| Formula | Space group | Case | Method | Remark | Result |
|---|---|---|---|---|---|
| WAl3 | C2/m | Zr substituting for W (11-fold site), 25% Zr | r²SCAN | - | DOS within ~0.4 eV of EF 0.324 states/eV per atom |
| U2Fe2Sn | #127 | In_Sn, 16.7% In doping | LDA+SOC | doubtful: the average over energy may be far from the value at the Fermi level itself, and can even change the other way | DOS within ~0.4 eV of EF 1.584 states/eV per atom |
| Mg2HfPt3 | #164 | Pt_Hf⁰, 36-atom simulation cell | r²SCAN | - | DOS within ~0.4 eV of EF 0.420 states/eV per atom |
| TaCo4Ag | #216 | - | BLYP | - | DOS within ~0.4 eV of EF 1.275 states/eV per atom; spin polarization around the Fermi energy -45.25 %; highest spin magnetic moment among all atomic sites 0.753 Bohr magnetons |
| Hf2TaNbC4 | #166 | - | r²SCAN | doubtful: the average over energy may be far from the value at the Fermi level itself, and can even change the other way | DOS within ~0.4 eV of EF 0.272 states/eV per atom |
| TiSn3S5Se3 | #1 | Vac_S⁰ (site 2 of 5), 24-atom simulation cell | rVV10 | - | DOS within ~0.4 eV of EF 0.210 states/eV per atom |
| Zr2VTe6 | - | Va_Te⁰ (next to 3 Zr) in a sheet, 27-atom simulation cell | r²SCAN | - | DOS within ~0.4 eV of EF 0.349 states/eV per atom; spin polarization around the Fermi energy 55.41 %; highest spin magnetic moment among all atomic sites 2.105 Bohr magnetons |
| Y4ZrN5 | #87 | Zr_Y⁰, 30-atom simulation cell | HSE | - | DOS within ~0.4 eV of EF 0.158 states/eV per atom |
| Zr2Zn3Ga3 | Pmmm | Si substituting for Ga (next to 2 Ga, 6 Zn and 4 Zr), 1 in 12 | r²SCAN | - | DOS within ~0.4 eV of EF 0.247 states/eV per atom |
| NiAs-type aluminum arsenide | #194 | Hf_Al, 1 in every 18 substituted | r²SCAN+SOC | doubtful | DOS within ~0.4 eV of EF 0.112 states/eV per atom |
| Pd13Te3 | #227 | In_Pd (next to 10 Pd and 4 Te), 1 in every 26 substituted | LDA | - | DOS within ~0.4 eV of EF 0.571 states/eV per atom |
| RbAgInCl6 | C2 | neutral Ag interstitial, 27-atom cell | r²SCAN | doubtful: the average over energy may be far from the value at the Fermi level itself, and can even change the other way | DOS within ~0.4 eV of EF 0.410 states/eV per atom |